* NiAl (#221), N atom adsorption on the (110) surface, (5 4 -1) vicinal slab (unreconstructed, steps ∥ [1-11], terrace width 10.5 Å), mid-terrace N, one N per 9.9 Å step length, bonds: 2×Al (terrace), 2×Ni (terrace): DFT-PBEsol (remark: converged only to about 0.04 eV) work-function shift Δφ with respect to the clean surface -0.09 eV
* Cu (Fm-3m), solute Pt on the (111) surface, unreconstructed, with the A step (close-packed, with a square microfacet), on the vicinal (557) surface with terraces 12.4 Å wide, one Pt per 7.6 Å of step, with Pt in place of a top-layer Cu atom in the terrace's middle: DFT-PBEsol (remark: converged only to about 0.04 eV) work-function shift Δφ with respect to the clean surface 0.09 eV
* W (#229), N atom adsorption on the (110) surface, surface: vicinal (5 4 -1) (no reconstruction), step-edge direction: [1-11], terrace width: 11.6 Å, coverage: 1 N per 8.2 Å of step, adsorption site: step, coordination: 2 W (step edge) + 1 W (terrace): DFT-PBEsol (remark: converged only to about 0.04 eV) work-function shift Δφ with respect to the clean surface 0.12 eV